Relaxed structures from a DFT study of Co at the Σ7 (321)[-111] symmetric tilt grain boundary in fcc Ir

They can include metastable forms and reference structures, such as a clean host or a free molecule. Learned potentials proposed many of the starting structures, and made any amorphous part.

A periodic cell (CoIr143, net moment 2.1 μB), relaxed in r2SCAN with the first 24 atoms held:
144
Lattice="8.8796 -4.1531 0 2.2199 8.3061 0 0 0 25.2326" pbc="T T T"
Ir 6.044 -2.515 0.535
Ir 3.824 1.638 0.535
Ir 1.605 5.791 0.535
Ir 3.997 -0.877 0.887
Ir 1.778 3.276 0.887
Ir 8.437 3.276 0.887
Ir 1.645 0.376 1.403
Ir 8.305 0.376 1.403
Ir 6.084 4.529 1.403
Ir 8.294 -2.226 1.959
Ir 6.074 1.927 1.959
Ir 3.854 6.08 1.959
Ir 4.964 -2.226 23.273
Ir 2.744 1.927 23.273
Ir 9.404 1.927 23.273
Ir 4.974 0.376 23.83
Ir 2.755 4.529 23.83
Ir 9.414 4.529 23.83
Ir 7.328 -0.877 24.346
Ir 5.107 3.276 24.346
Ir 2.888 7.429 24.346
Ir 0.495 1.638 24.697
Ir 7.154 1.638 24.697
Ir 4.934 5.791 24.697
Ir 6.106 -0.742 2.477
Ir 3.886 3.412 2.477
Ir 10.546 3.413 2.477
Ir 3.875 0.733 2.979
Ir 1.656 4.887 2.979
Ir 8.317 4.886 2.98
Ir 1.653 2.218 3.478
Ir 8.313 2.218 3.476
Ir 6.093 6.372 3.478
Ir 1.666 -0.44 4.005
Ir 8.325 -0.443 4.004
Ir 6.105 3.712 4.003
Ir 8.319 -3.117 4.519
Ir 6.099 1.039 4.509
Ir 3.879 5.192 4.511
Ir 6.106 -1.636 5.051
Ir 3.887 2.517 5.051
Ir 10.547 2.516 5.05
Ir 3.884 -0.157 5.558
Ir 1.665 3.996 5.555
Ir 8.324 3.994 5.557
Ir 8.312 1.331 6.042
Ir 6.09 5.483 6.043
Ir 1.653 1.336 6.051
Ir 8.329 -1.325 6.588
Ir 6.11 2.827 6.587
Ir 3.889 6.981 6.59
Ir 6.097 0.161 7.072
Ir 3.876 4.317 7.076
Ir 10.536 4.313 7.078
Ir 6.095 -2.517 7.583
Ir 3.879 1.643 7.587
Ir 1.653 5.792 7.586
Ir 3.882 -1.036 8.119
Ir 1.662 3.122 8.124
Ir 8.32 3.114 8.127
Ir 1.653 0.442 8.635
Ir 8.316 0.45 8.628
Ir 6.098 4.597 8.63
Ir 8.332 -2.216 9.159
Ir 6.102 1.934 9.153
Ir 3.88 6.093 9.162
Ir 6.111 -0.731 9.647
Ir 3.88 3.437 9.658
Ir 10.543 3.421 9.671
Ir 3.87 0.745 10.156
Ir 1.652 4.916 10.162
Ir 8.329 4.888 10.158
Ir 1.685 2.224 10.668
Ir 8.359 2.225 10.688
Ir 6.131 6.381 10.664
Ir 1.665 -0.391 11.218
Ir 8.338 -0.371 11.209
Ir 6.116 3.787 11.222
Ir 5.981 0.872 11.744
Ir 8.197 -3.326 11.763
Ir 3.737 5.046 11.755
Ir 6.166 -1.641 12.081
Ir 3.942 2.519 12.085
Co 10.618 2.509 12.069
Ir 9.495 -1.631 13.136
Ir 7.286 2.522 13.145
Ir 5.063 6.668 13.145
Ir 2.658 0.868 13.491
Ir 9.365 0.931 13.46
Ir 7.111 5.032 13.511
Ir 5.019 -0.382 14.021
Ir 2.794 3.768 14.021
Ir 9.486 3.75 13.974
Ir 2.807 6.371 14.546
Ir 7.251 -1.934 14.556
Ir 5.034 2.224 14.565
Ir 0.553 0.739 15.07
Ir 7.229 0.74 15.07
Ir 4.996 4.892 15.084
Ir 2.786 -0.735 15.585
Ir 9.446 -0.729 15.569
Ir 7.23 3.414 15.588
Ir 5.008 -2.223 16.084
Ir 2.788 1.933 16.08
Ir 9.455 1.932 16.069
Ir 5.003 0.443 16.604
Ir 2.776 4.593 16.608
Ir 9.436 4.59 16.595
Ir 7.223 -1.041 17.107
Ir 5.003 3.111 17.114
Ir 2.781 7.265 17.107
Ir 0.554 1.638 17.642
Ir 7.216 1.633 17.651
Ir 4.992 5.789 17.652
Ir 2.776 0.157 18.158
Ir 9.434 0.156 18.158
Ir 7.215 4.309 18.16
Ir 5.008 -1.33 18.644
Ir 2.788 2.824 18.641
Ir 9.447 2.82 18.638
Ir 7.21 -2.829 19.185
Ir 4.991 1.325 19.192
Ir 2.769 5.48 19.191
Ir 0.561 -0.16 19.671
Ir 7.222 -0.163 19.676
Ir 5.002 3.991 19.677
Ir 9.443 -1.64 20.18
Ir 7.224 2.512 20.183
Ir 5.003 6.667 20.184
Ir 2.776 1.037 20.721
Ir 9.435 1.036 20.722
Ir 7.216 5.189 20.721
Ir 4.999 -0.446 21.231
Ir 2.78 3.708 21.229
Ir 9.441 3.707 21.228
Ir 7.207 -1.938 21.754
Ir 4.987 2.216 21.757
Ir 2.767 6.371 21.755
Ir 0.548 0.733 22.252
Ir 7.208 0.732 22.254
Ir 4.988 4.886 22.253
Ir 2.779 -0.742 22.756
Ir 9.438 -0.743 22.755
Ir 7.219 3.41 22.755

A periodic cell (CoIr143, net moment 2.5 μB), relaxed in r2SCAN with the first 24 atoms held:
144
Lattice="8.8796 -4.1531 0 2.2199 8.3061 0 0 0 25.2326" pbc="T T T"
Ir 6.044 -2.515 0.535
Ir 3.824 1.638 0.535
Ir 1.605 5.791 0.535
Ir 3.997 -0.877 0.887
Ir 1.778 3.276 0.887
Ir 8.437 3.276 0.887
Ir 1.645 0.376 1.403
Ir 8.305 0.376 1.403
Ir 6.084 4.529 1.403
Ir 8.294 -2.226 1.959
Ir 6.074 1.927 1.959
Ir 3.854 6.08 1.959
Ir 4.964 -2.226 23.273
Ir 2.744 1.927 23.273
Ir 9.404 1.927 23.273
Ir 4.974 0.376 23.83
Ir 2.755 4.529 23.83
Ir 9.414 4.529 23.83
Ir 7.328 -0.877 24.346
Ir 5.107 3.276 24.346
Ir 2.888 7.429 24.346
Ir 0.495 1.638 24.697
Ir 7.154 1.638 24.697
Ir 4.934 5.791 24.697
Ir 6.106 -0.742 2.474
Ir 3.888 3.411 2.474
Ir 10.547 3.414 2.472
Ir 3.877 0.731 2.977
Ir 1.659 4.89 2.98
Ir 8.319 4.886 2.979
Ir 1.654 2.217 3.476
Ir 8.315 2.218 3.471
Ir 6.094 6.37 3.474
Ir 1.666 -0.441 4.002
Ir 8.331 -0.441 3.994
Ir 6.109 3.708 3.999
Ir 8.321 -3.116 4.51
Ir 6.104 1.034 4.51
Ir 3.887 5.188 4.508
Ir 6.111 -1.642 5.049
Ir 3.89 2.513 5.048
Ir 10.55 2.51 5.044
Ir 3.89 -0.164 5.555
Ir 1.667 3.989 5.554
Ir 8.331 3.994 5.552
Ir 1.648 1.329 6.046
Ir 8.318 1.325 6.04
Ir 6.09 5.476 6.038
Ir 8.332 -1.338 6.599
Ir 6.118 2.823 6.585
Ir 3.893 6.979 6.584
Ir 6.11 0.151 7.073
Ir 3.881 4.313 7.069
Ir 10.542 4.32 7.072
Ir 6.112 -2.52 7.589
Ir 3.879 1.634 7.577
Ir 1.658 5.789 7.575
Ir 3.893 -1.04 8.114
Ir 1.651 3.107 8.115
Ir 8.334 3.124 8.114
Ir 8.324 0.428 8.623
Ir 1.65 0.45 8.62
Ir 6.106 4.597 8.621
Co 8.333 -2.219 9.136
Ir 6.116 1.934 9.148
Ir 3.895 6.09 9.141
Ir 6.135 -0.739 9.642
Ir 3.89 3.419 9.636
Ir 10.554 3.432 9.632
Ir 3.878 0.744 10.139
Ir 1.657 4.886 10.142
Ir 8.339 4.898 10.142
Ir 1.681 2.227 10.652
Ir 8.358 2.224 10.657
Ir 6.14 6.38 10.654
Ir 1.681 -0.372 11.2
Ir 8.351 -0.392 11.2
Ir 6.128 3.777 11.21
Ir 8.228 -3.262 11.706
Ir 5.988 0.869 11.733
Ir 3.768 5.027 11.728
Ir 6.176 -1.643 12.075
Ir 3.949 2.515 12.075
Ir 10.604 2.521 12.073
Ir 9.503 -1.636 13.144
Ir 7.281 2.513 13.144
Ir 5.058 6.669 13.142
Ir 2.666 0.877 13.498
Ir 9.326 0.879 13.497
Ir 7.106 5.032 13.499
Ir 5.019 -0.379 14.012
Ir 2.8 3.776 14.015
Ir 9.46 3.778 14.013
Ir 7.249 -1.926 14.568
Ir 5.028 2.227 14.564
Ir 2.808 6.381 14.566
Ir 0.554 0.743 15.084
Ir 7.214 0.742 15.083
Ir 4.995 4.896 15.083
Ir 2.786 -0.735 15.586
Ir 9.446 -0.734 15.588
Ir 7.225 3.42 15.586
Ir 5.006 -2.218 16.085
Ir 2.786 1.935 16.084
Ir 9.447 1.937 16.08
Ir 4.994 0.444 16.608
Ir 2.774 4.597 16.609
Ir 9.434 4.598 16.61
Ir 7.219 -1.037 17.117
Ir 5 3.115 17.115
Ir 2.78 7.268 17.116
Ir 0.552 1.639 17.655
Ir 7.212 1.638 17.655
Ir 4.992 5.791 17.655
Ir 2.773 0.159 18.162
Ir 9.433 0.161 18.162
Ir 7.213 4.312 18.163
Ir 5.005 -1.328 18.648
Ir 2.786 2.825 18.647
Ir 9.445 2.825 18.646
Ir 7.208 -2.825 19.195
Ir 4.988 1.328 19.194
Ir 2.768 5.481 19.194
Ir 0.56 -0.159 19.679
Ir 7.22 -0.159 19.679
Ir 5 3.994 19.679
Ir 9.442 -1.638 20.186
Ir 7.222 2.515 20.186
Ir 5.002 6.668 20.186
Ir 2.774 1.038 20.724
Ir 9.434 1.038 20.724
Ir 7.214 5.191 20.725
Ir 4.998 -0.444 21.232
Ir 2.779 3.709 21.232
Ir 9.438 3.709 21.232
Ir 7.206 -1.935 21.758
Ir 4.986 2.217 21.758
Ir 2.767 6.371 21.758
Ir 0.548 0.733 22.255
Ir 7.207 0.733 22.255
Ir 4.987 4.886 22.255
Ir 2.779 -0.742 22.758
Ir 9.438 -0.742 22.758
Ir 7.218 3.412 22.758

A periodic cell (CoIr143, net moment 2.4 μB), relaxed in r2SCAN with the first 24 atoms held:
144
Lattice="8.8796 -4.1531 0 2.2199 8.3061 0 0 0 25.2326" pbc="T T T"
Ir 6.044 -2.515 0.535
Ir 3.824 1.638 0.535
Ir 1.605 5.791 0.535
Ir 3.997 -0.877 0.887
Ir 1.778 3.276 0.887
Ir 8.437 3.276 0.887
Ir 1.645 0.376 1.403
Ir 8.305 0.376 1.403
Ir 6.084 4.529 1.403
Ir 8.294 -2.226 1.959
Ir 6.074 1.927 1.959
Ir 3.854 6.08 1.959
Ir 4.964 -2.226 23.273
Ir 2.744 1.927 23.273
Ir 9.404 1.927 23.273
Ir 4.974 0.376 23.83
Ir 2.755 4.529 23.83
Ir 9.414 4.529 23.83
Ir 7.328 -0.877 24.346
Ir 5.107 3.276 24.346
Ir 2.888 7.429 24.346
Ir 0.495 1.638 24.697
Ir 7.154 1.638 24.697
Ir 4.934 5.791 24.697
Ir 6.107 -0.741 2.473
Ir 3.889 3.412 2.474
Ir 10.548 3.414 2.475
Ir 3.877 0.732 2.978
Ir 1.657 4.887 2.977
Ir 8.316 4.885 2.977
Ir 1.656 2.222 3.48
Ir 8.316 2.218 3.476
Ir 6.095 6.37 3.476
Ir 1.668 -0.442 4.003
Ir 8.328 -0.443 3.998
Ir 6.107 3.711 4
Ir 8.323 -3.118 4.512
Ir 6.103 1.035 4.506
Ir 3.881 5.193 4.509
Ir 6.113 -1.641 5.049
Ir 3.897 2.516 5.05
Ir 10.549 2.516 5.05
Ir 3.89 -0.162 5.555
Ir 1.669 3.992 5.554
Ir 8.331 3.992 5.554
Ir 1.657 1.329 6.039
Ir 8.318 1.33 6.037
Ir 6.097 5.479 6.04
Ir 8.337 -1.329 6.588
Ir 6.11 2.819 6.583
Ir 3.89 6.981 6.593
Ir 6.107 0.158 7.069
Ir 3.881 4.315 7.07
Ir 10.543 4.305 7.09
Ir 6.109 -2.524 7.581
Ir 3.879 1.636 7.578
Ir 1.661 5.799 7.588
Ir 3.889 -1.041 8.118
Ir 1.669 3.114 8.113
Ir 8.335 3.113 8.126
Ir 1.653 0.434 8.627
Ir 8.329 0.455 8.623
Ir 6.108 4.594 8.619
Ir 6.119 1.937 9.148
Ir 3.88 6.102 9.15
Ir 8.337 -2.237 9.15
Ir 6.12 -0.731 9.645
Ir 3.896 3.423 9.636
Co 10.561 3.424 9.621
Ir 3.885 0.741 10.141
Ir 1.66 4.917 10.135
Ir 8.336 4.889 10.132
Ir 1.694 2.223 10.658
Ir 8.375 2.237 10.65
Ir 6.144 6.378 10.66
Ir 1.69 -0.37 11.208
Ir 8.349 -0.367 11.21
Ir 6.133 3.779 11.207
Ir 8.244 -3.29 11.683
Ir 5.985 0.861 11.744
Ir 3.771 5.033 11.717
Ir 10.622 2.529 12.03
Ir 6.185 -1.652 12.078
Ir 3.951 2.518 12.075
Ir 9.49 -1.633 13.141
Ir 7.28 2.513 13.14
Ir 5.057 6.667 13.144
Ir 2.663 0.882 13.502
Ir 9.339 0.9 13.502
Ir 7.105 5.029 13.496
Ir 5.015 -0.383 14.013
Ir 2.791 3.77 14.013
Ir 9.462 3.768 13.996
Ir 7.243 -1.93 14.57
Ir 5.025 2.223 14.564
Ir 2.796 6.38 14.554
Ir 0.55 0.743 15.079
Ir 7.215 0.739 15.079
Ir 4.989 4.894 15.081
Ir 2.782 -0.736 15.583
Ir 9.44 -0.735 15.584
Ir 7.221 3.418 15.584
Ir 5.003 -2.22 16.084
Ir 2.783 1.934 16.083
Ir 9.442 1.935 16.084
Ir 4.993 0.442 16.608
Ir 2.771 4.596 16.606
Ir 9.431 4.595 16.604
Ir 7.216 -1.039 17.117
Ir 4.996 3.114 17.113
Ir 2.777 7.266 17.112
Ir 0.549 1.636 17.652
Ir 7.208 1.636 17.654
Ir 4.988 5.789 17.653
Ir 2.77 0.157 18.16
Ir 9.43 0.159 18.161
Ir 7.21 4.31 18.16
Ir 5.003 -1.33 18.646
Ir 2.783 2.824 18.645
Ir 9.443 2.824 18.645
Ir 7.206 -2.827 19.192
Ir 4.986 1.326 19.192
Ir 2.766 5.48 19.193
Ir 0.558 -0.16 19.676
Ir 7.218 -0.161 19.679
Ir 4.998 3.992 19.678
Ir 9.44 -1.639 20.184
Ir 7.22 2.514 20.185
Ir 5 6.667 20.185
Ir 2.772 1.038 20.723
Ir 9.432 1.037 20.724
Ir 7.212 5.19 20.723
Ir 4.997 -0.444 21.231
Ir 2.778 3.709 21.231
Ir 9.437 3.708 21.232
Ir 7.205 -1.936 21.756
Ir 4.985 2.217 21.757
Ir 2.765 6.37 21.757
Ir 0.547 0.733 22.254
Ir 7.206 0.732 22.255
Ir 4.987 4.886 22.254
Ir 2.778 -0.742 22.757
Ir 9.438 -0.742 22.757
Ir 7.218 3.411 22.757

A periodic cell (CoIr143, net moment 2 μB), relaxed in r2SCAN with the first 24 atoms held:
144
Lattice="8.8796 -4.1531 0 2.2199 8.3061 0 0 0 25.2326" pbc="T T T"
Ir 6.044 -2.515 0.535
Ir 3.824 1.638 0.535
Ir 1.605 5.791 0.535
Ir 3.997 -0.877 0.887
Ir 1.778 3.276 0.887
Ir 8.437 3.276 0.887
Ir 1.645 0.376 1.403
Ir 8.305 0.376 1.403
Ir 6.084 4.529 1.403
Ir 8.294 -2.226 1.959
Ir 6.074 1.927 1.959
Ir 3.854 6.08 1.959
Ir 4.964 -2.226 23.273
Ir 2.744 1.927 23.273
Ir 9.404 1.927 23.273
Ir 4.974 0.376 23.83
Ir 2.755 4.529 23.83
Ir 9.414 4.529 23.83
Ir 7.328 -0.877 24.346
Ir 5.107 3.276 24.346
Ir 2.888 7.429 24.346
Ir 0.495 1.638 24.697
Ir 7.154 1.638 24.697
Ir 4.934 5.791 24.697
Ir 6.107 -0.74 2.473
Ir 3.888 3.413 2.475
Ir 10.547 3.412 2.479
Ir 3.877 0.733 2.978
Ir 1.657 4.886 2.977
Ir 8.315 4.887 2.977
Ir 1.655 2.22 3.473
Ir 8.313 2.219 3.473
Ir 6.095 6.372 3.476
Ir 1.67 -0.436 4.007
Ir 8.328 -0.44 4.003
Ir 6.107 3.712 4.002
Ir 8.322 -3.112 4.507
Ir 6.1 1.039 4.507
Ir 3.881 5.193 4.51
Ir 6.11 -1.637 5.045
Ir 3.888 2.519 5.049
Ir 10.551 2.521 5.036
Ir 3.894 -0.156 5.557
Ir 1.667 3.998 5.556
Ir 8.329 3.993 5.553
Ir 1.654 1.334 6.045
Ir 8.316 1.33 6.039
Ir 6.094 5.482 6.04
Ir 8.336 -1.324 6.584
Ir 6.113 2.824 6.589
Ir 3.893 6.981 6.589
Ir 6.099 0.157 7.072
Ir 3.875 4.317 7.076
Ir 10.542 4.313 7.07
Ir 6.101 -2.515 7.576
Ir 3.875 1.642 7.579
Ir 1.658 5.791 7.586
Ir 3.886 -1.035 8.116
Ir 1.668 3.142 8.131
Ir 8.332 3.112 8.118
Ir 1.66 0.449 8.623
Ir 8.332 0.45 8.629
Ir 6.1 4.596 8.626
Ir 3.878 6.081 9.149
Ir 8.341 -2.206 9.15
Ir 6.114 1.937 9.151
Ir 6.121 -0.726 9.644
Ir 3.885 3.431 9.648
Ir 10.551 3.405 9.636
Ir 3.877 0.746 10.144
Co 1.659 4.906 10.126
Ir 8.324 4.895 10.142
Ir 1.691 2.239 10.66
Ir 8.363 2.221 10.657
Ir 6.139 6.378 10.66
Ir 1.68 -0.377 11.206
Ir 8.37 -0.369 11.199
Ir 6.124 3.78 11.211
Ir 8.204 -3.298 11.734
Ir 5.985 0.871 11.732
Ir 3.722 5.035 11.725
Ir 6.185 -1.64 12.078
Ir 3.944 2.523 12.078
Ir 10.599 2.486 12.055
Ir 9.5 -1.648 13.14
Ir 7.281 2.511 13.143
Ir 5.057 6.655 13.136
Ir 2.664 0.865 13.492
Ir 9.324 0.868 13.489
Ir 7.111 5.033 13.498
Ir 5.019 -0.387 14.016
Ir 2.793 3.767 14.02
Ir 9.463 3.76 14.01
Ir 7.249 -1.937 14.567
Ir 5.029 2.219 14.565
Ir 2.811 6.369 14.565
Ir 0.555 0.733 15.079
Ir 7.214 0.736 15.082
Ir 4.995 4.887 15.082
Ir 2.786 -0.742 15.582
Ir 9.445 -0.738 15.584
Ir 7.227 3.415 15.584
Ir 5.007 -2.225 16.085
Ir 2.786 1.928 16.083
Ir 9.447 1.928 16.083
Ir 4.994 0.438 16.608
Ir 2.775 4.589 16.609
Ir 9.435 4.59 16.608
Ir 7.219 -1.044 17.116
Ir 5.001 3.109 17.114
Ir 2.779 7.262 17.116
Ir 0.552 1.632 17.653
Ir 7.212 1.632 17.654
Ir 4.991 5.786 17.655
Ir 2.773 0.153 18.16
Ir 9.433 0.153 18.162
Ir 7.213 4.307 18.162
Ir 5.005 -1.333 18.647
Ir 2.786 2.82 18.646
Ir 9.445 2.82 18.647
Ir 7.208 -2.829 19.193
Ir 4.988 1.324 19.194
Ir 2.768 5.477 19.194
Ir 0.561 -0.163 19.678
Ir 7.22 -0.163 19.679
Ir 5 3.99 19.679
Ir 9.442 -1.642 20.185
Ir 7.222 2.511 20.186
Ir 5.002 6.665 20.186
Ir 2.774 1.035 20.723
Ir 9.434 1.034 20.724
Ir 7.214 5.188 20.724
Ir 4.999 -0.447 21.232
Ir 2.779 3.706 21.231
Ir 9.438 3.706 21.231
Ir 7.207 -1.938 21.757
Ir 4.987 2.215 21.758
Ir 2.766 6.368 21.758
Ir 0.547 0.732 22.255
Ir 7.207 0.732 22.255
Ir 4.987 4.885 22.255
Ir 2.778 -0.743 22.758
Ir 9.438 -0.743 22.757
Ir 7.218 3.41 22.758

A periodic cell (CoIr143, net moment 2.1 μB), relaxed in r2SCAN with the first 24 atoms held:
144
Lattice="8.8796 -4.1531 0 2.2199 8.3061 0 0 0 25.2326" pbc="T T T"
Ir 6.044 -2.515 0.535
Ir 3.824 1.638 0.535
Ir 1.605 5.791 0.535
Ir 3.997 -0.877 0.887
Ir 1.778 3.276 0.887
Ir 8.437 3.276 0.887
Ir 1.645 0.376 1.403
Ir 8.305 0.376 1.403
Ir 6.084 4.529 1.403
Ir 8.294 -2.226 1.959
Ir 6.074 1.927 1.959
Ir 3.854 6.08 1.959
Ir 4.964 -2.226 23.273
Ir 2.744 1.927 23.273
Ir 9.404 1.927 23.273
Ir 4.974 0.376 23.83
Ir 2.755 4.529 23.83
Ir 9.414 4.529 23.83
Ir 7.328 -0.877 24.346
Ir 5.107 3.276 24.346
Ir 2.888 7.429 24.346
Ir 0.495 1.638 24.697
Ir 7.154 1.638 24.697
Ir 4.934 5.791 24.697
Ir 6.108 -0.737 2.473
Ir 3.888 3.415 2.474
Ir 10.548 3.416 2.472
Ir 3.878 0.736 2.978
Ir 1.658 4.889 2.977
Ir 8.318 4.889 2.977
Ir 1.657 2.223 3.473
Ir 8.316 2.223 3.473
Ir 6.097 6.377 3.477
Ir 1.667 -0.438 4.002
Ir 8.328 -0.437 4
Ir 6.108 3.718 4.002
Ir 8.323 -3.108 4.508
Ir 6.103 1.045 4.508
Ir 3.884 5.198 4.507
Ir 6.112 -1.629 5.046
Ir 3.893 2.525 5.046
Ir 10.551 2.524 5.044
Ir 3.892 -0.146 5.558
Ir 1.671 4.002 5.554
Ir 8.33 4.003 5.553
Ir 1.659 1.339 6.036
Ir 8.318 1.339 6.035
Ir 6.098 5.494 6.043
Ir 8.337 -1.319 6.583
Ir 6.116 2.836 6.588
Ir 3.897 6.993 6.58
Ir 6.109 0.173 7.073
Ir 3.883 4.326 7.071
Ir 10.544 4.324 7.069
Ir 6.102 -2.504 7.579
Ir 3.882 1.648 7.578
Ir 1.665 5.802 7.575
Ir 3.89 -1.023 8.12
Ir 1.674 3.135 8.118
Ir 8.331 3.125 8.117
Ir 1.665 0.461 8.624
Ir 8.319 0.454 8.618
Ir 6.1 4.606 8.63
Ir 8.341 -2.204 9.152
Ir 6.117 1.952 9.158
Ir 3.902 6.102 9.15
Ir 6.119 -0.713 9.646
Ir 10.562 3.428 9.645
Ir 3.888 3.454 9.666
Ir 1.668 4.91 10.14
Ir 8.326 4.907 10.144
Ir 3.883 0.768 10.152
Ir 8.367 2.242 10.672
Ir 1.711 2.259 10.67
Ir 6.134 6.387 10.66
Ir 1.693 -0.354 11.206
Ir 8.346 -0.363 11.213
Ir 6.114 3.795 11.219
Ir 8.197 -3.302 11.749
Ir 5.977 0.876 11.746
Co 3.788 5.069 11.674
Ir 6.171 -1.638 12.08
Ir 3.948 2.576 12.093
Ir 1.783 6.64 12.071
Ir 9.488 -1.645 13.143
Ir 7.281 2.508 13.145
Ir 5.044 6.627 13.108
Ir 2.659 0.857 13.481
Ir 9.343 0.878 13.509
Ir 7.107 5.024 13.505
Ir 5.004 -0.398 14.016
Ir 9.463 3.748 14.011
Ir 2.779 3.706 14.068
Ir 7.241 -1.947 14.565
Ir 5.025 2.21 14.561
Ir 2.804 6.34 14.553
Ir 0.556 0.721 15.075
Ir 7.206 0.723 15.077
Ir 4.984 4.877 15.07
Ir 2.776 -0.755 15.574
Ir 9.435 -0.754 15.591
Ir 7.22 3.405 15.586
Ir 4.999 -2.234 16.086
Ir 2.781 1.913 16.098
Ir 9.439 1.917 16.086
Ir 4.988 0.427 16.606
Ir 2.771 4.583 16.614
Ir 9.432 4.58 16.604
Ir 7.211 -1.053 17.115
Ir 4.997 3.102 17.117
Ir 2.774 7.252 17.114
Ir 0.548 1.624 17.655
Ir 7.207 1.624 17.652
Ir 4.986 5.779 17.653
Ir 2.769 0.147 18.156
Ir 9.429 0.147 18.164
Ir 7.209 4.301 18.162
Ir 5 -1.339 18.648
Ir 9.441 2.813 18.646
Ir 2.783 2.815 18.652
Ir 7.205 -2.836 19.191
Ir 4.986 1.318 19.193
Ir 2.765 5.473 19.197
Ir 0.558 -0.17 19.679
Ir 7.216 -0.169 19.679
Ir 4.998 3.985 19.679
Ir 9.438 -1.646 20.186
Ir 7.219 2.507 20.185
Ir 4.999 6.658 20.188
Ir 2.772 1.029 20.721
Ir 9.431 1.031 20.725
Ir 7.211 5.184 20.724
Ir 4.997 -0.45 21.232
Ir 2.777 3.702 21.232
Ir 9.437 3.703 21.232
Ir 7.205 -1.941 21.757
Ir 4.985 2.212 21.758
Ir 2.764 6.366 21.76
Ir 0.546 0.729 22.255
Ir 7.205 0.73 22.255
Ir 4.985 4.881 22.256
Ir 2.778 -0.745 22.756
Ir 9.437 -0.745 22.757
Ir 7.217 3.408 22.757

A periodic cell (CoIr143, net moment 2.1 μB), relaxed in r2SCAN with the first 24 atoms held:
144
Lattice="8.8796 -4.1531 0 2.2199 8.3061 0 0 0 25.2326" pbc="T T T"
Ir 6.044 -2.515 0.535
Ir 3.824 1.638 0.535
Ir 1.605 5.791 0.535
Ir 3.997 -0.877 0.887
Ir 1.778 3.276 0.887
Ir 8.437 3.276 0.887
Ir 1.645 0.376 1.403
Ir 8.305 0.376 1.403
Ir 6.084 4.529 1.403
Ir 8.294 -2.226 1.959
Ir 6.074 1.927 1.959
Ir 3.854 6.08 1.959
Ir 4.964 -2.226 23.273
Ir 2.744 1.927 23.273
Ir 9.404 1.927 23.273
Ir 4.974 0.376 23.83
Ir 2.755 4.529 23.83
Ir 9.414 4.529 23.83
Ir 7.328 -0.877 24.346
Ir 5.107 3.276 24.346
Ir 2.888 7.429 24.346
Ir 0.495 1.638 24.697
Ir 7.154 1.638 24.697
Ir 4.934 5.791 24.697
Ir 6.108 -0.743 2.475
Ir 3.888 3.411 2.475
Ir 10.548 3.41 2.475
Ir 3.878 0.731 2.978
Ir 1.658 4.884 2.979
Ir 8.317 4.883 2.978
Ir 1.656 2.216 3.474
Ir 8.315 2.213 3.476
Ir 6.096 6.368 3.474
Ir 1.668 -0.445 4
Ir 8.328 -0.445 3.998
Ir 6.108 3.708 3.999
Ir 8.323 -3.118 4.504
Ir 6.101 1.033 4.508
Ir 3.883 5.187 4.508
Ir 6.111 -1.642 5.048
Ir 3.891 2.511 5.048
Ir 10.553 2.513 5.051
Ir 3.889 -0.165 5.552
Ir 1.669 3.988 5.555
Ir 8.329 3.986 5.552
Ir 1.656 1.325 6.039
Ir 8.319 1.323 6.034
Ir 6.098 5.474 6.037
Ir 8.334 -1.336 6.586
Ir 6.117 2.816 6.587
Ir 3.9 6.972 6.586
Ir 6.107 0.154 7.07
Ir 3.885 4.305 7.072
Ir 10.543 4.3 7.062
Ir 6.105 -2.523 7.574
Ir 3.88 1.63 7.578
Ir 1.664 5.781 7.581
Ir 3.881 -1.051 8.114
Ir 1.665 3.111 8.124
Ir 8.333 3.102 8.121
Ir 1.668 0.439 8.623
Ir 8.32 0.428 8.633
Ir 6.111 4.59 8.623
Ir 8.335 -2.223 9.14
Ir 6.123 1.922 9.15
Ir 3.898 6.08 9.152
Ir 6.121 -0.746 9.633
Ir 3.893 3.415 9.646
Ir 10.555 3.409 9.638
Ir 3.89 0.736 10.146
Ir 8.335 4.893 10.15
Ir 1.651 4.885 10.154
Ir 1.681 2.229 10.671
Ir 8.35 2.19 10.686
Ir 6.151 6.377 10.672
Ir 1.694 -0.379 11.207
Co 8.374 -0.396 11.169
Ir 6.132 3.772 11.212
Ir 8.241 -3.25 11.705
Ir 6.026 0.879 11.71
Ir 3.769 5.021 11.739
Ir 6.22 -1.625 12.07
Ir 3.965 2.512 12.084
Ir 10.615 2.529 12.069
Ir 9.469 -1.575 13.12
Ir 5.056 6.674 13.147
Ir 7.284 2.522 13.152
Ir 2.654 0.89 13.493
Ir 7.118 5.053 13.5
Ir 9.365 0.952 13.569
Ir 5.021 -0.37 14.001
Ir 2.792 3.772 14.014
Ir 9.461 3.784 14.014
Ir 7.243 -1.911 14.567
Ir 5.029 2.233 14.572
Ir 2.803 6.386 14.563
Ir 0.548 0.76 15.077
Ir 7.213 0.751 15.085
Ir 4.993 4.903 15.086
Ir 2.78 -0.722 15.582
Ir 9.44 -0.729 15.587
Ir 7.218 3.433 15.588
Ir 5.001 -2.208 16.085
Ir 2.781 1.941 16.083
Ir 9.44 1.942 16.106
Ir 4.992 0.451 16.611
Ir 2.775 4.601 16.611
Ir 9.43 4.609 16.609
Ir 7.216 -1.031 17.118
Ir 4.996 3.121 17.118
Ir 2.777 7.281 17.111
Ir 0.549 1.643 17.658
Ir 7.208 1.644 17.658
Ir 4.988 5.799 17.655
Ir 2.77 0.164 18.162
Ir 9.431 0.165 18.168
Ir 7.21 4.321 18.164
Ir 5.003 -1.323 18.648
Ir 2.784 2.829 18.648
Ir 9.443 2.831 18.646
Ir 7.206 -2.821 19.195
Ir 4.986 1.332 19.193
Ir 2.768 5.488 19.193
Ir 0.558 -0.156 19.68
Ir 7.218 -0.155 19.682
Ir 4.998 3.999 19.68
Ir 9.44 -1.635 20.187
Ir 7.221 2.521 20.187
Ir 5 6.672 20.187
Ir 2.772 1.041 20.725
Ir 9.433 1.042 20.725
Ir 7.212 5.194 20.725
Ir 4.997 -0.441 21.233
Ir 2.778 3.712 21.232
Ir 9.437 3.713 21.236
Ir 7.205 -1.933 21.759
Ir 4.986 2.22 21.758
Ir 2.766 6.374 21.758
Ir 0.548 0.735 22.256
Ir 7.207 0.735 22.256
Ir 4.986 4.888 22.256
Ir 2.778 -0.74 22.759
Ir 9.438 -0.741 22.758
Ir 7.218 3.413 22.759
